{"compound": "AlMo2V2", "space_group": "C2/m", "method": "DFT-r2SCAN", "ρ × λ (worst axis) [×10⁻¹⁶ Ω m²]": 20.3}